Calculated properties

the gas-phase reaction TaCl5 → TaCl4 + Cl / a collision-limit estimate on CCSD(T)//PBE0-D3(BJ) with Lindemann falloff (remark: not checked against measurements) / log10 of an upper bound on the rate constant in s⁻¹ at 300 °C, in 100 Pa of N2 -14.1
the gas-phase reaction cyclo[CH2CH2CH2CHCH] → cyclo[CH2CH2CHCHCH] + H / a collision-limit estimate on CCSD(T)//PBE0-D3(BJ) with Lindemann falloff (remark: not checked against measurements) / log10 of an upper bound on the rate constant in s⁻¹ at 300 °C, in 100 Pa of N2 -15.3
gas-phase reaction PF3 → PF2 + F / a collision-limit estimate on r2SCAN-D4//PBE0-D3(BJ) with Lindemann falloff (remark: not checked against measurements) / log10 of an upper bound on the rate constant in s⁻¹ at 300 °C, in 100 Pa of N2 -35.1
the gas-phase reaction Al(CH3)BrCl → AlBrCl + CH3 / a collision-limit estimate on ωB97M(2)//PBE0-D3(BJ) with Lindemann falloff (remark: not checked against measurements) / log10 of an upper bound on the rate constant in s⁻¹ at 300 °C, in 100 Pa of N2 -14.4